DFT results

Task: estimate the DD-RSH-CAM result for interstitial Ag in zinc-blende InP (F-43m).
Answer: minimum Ag–P interatomic distance in charge state +1 2.59 Å